Simulation summary

amorphous SiO₂ with a surface OH density of 4.1 nm⁻², surface O atom (bonded to Si; accepting an H bond from N, accepting an H bond from O; 0.4 Å below the adsorbate-free surface's top heavy atom) beside reacted HNMe2 (turned into C2H8N (with H from the slab, with no bond to the surface)), coverage 0.69 × 10¹⁴ cm⁻² by r2SCAN on r2SCAN+rVV10 geometries (remark: one small patch, and a learned potential made the glass; the surface is metastable, as it has a lower form; other products may be lower) -> ground-state QTAIM charge of O -1.51 e, Bader charge of O with the core hole (hole charge included) -0.84 e